crystal	space group	system	theory	remark	result
amorphous In-Ga-Zn-O (In:Ga:Zn = 1:1:4)	-	In atom (bonded to 5 O at 2.12 to 2.37 Å), pristine structure from quench run 3	r²SCAN with semicore states	such values missed their lab check, which had only other elements; a learned potential made the glass	nuclear quadrupole interaction constant C_Q(¹¹⁵In) -219 MHz
SiH2(NHtBu)2 adsorbed on bare anatase TiO2(101)	-	coverage 0.52 per nm², intact	r²SCAN+rVV10	at best metastable, as a reacted form is lower in r2SCAN+rVV10	shortest bond from adsorbate N to surface Ti 2.39 Å; largest Δd(Si-N) on adsorption 0.087 Å; largest Δd(C-N) on adsorption 0.070 Å; largest Δd(Si-H) on adsorption -0.019 Å
C	Fd-3m	Si substitutional	DD-RSH-CAM	-	nearest-neighbour distance dNN of Si (neighbour: C), charge 0 1.73 Å; magnitude of the Si displacement from its lattice site for defect charge 0 0.00 Å
Mo(110) slab with a p(2×1) array of O adatoms in threefold-coordinated hollows (½ monolayer)	-	C atom (bonded to H and 2 C; one of 2 alike) of intact adsorbed (benzene)(1,3-cyclohexadiene)ruthenium, θ = 0.89 nm⁻²	PBEsol ΔSCF on r²SCAN+rVV10 geometries	its lab check passed, but had no case like this; partly dissociated, with a bond stretched by over 18%; at best metastable, as a reacted form is lower	carbon 1s electron binding energy below the Fermi level after calibration against a single experimental peak 283.89 eV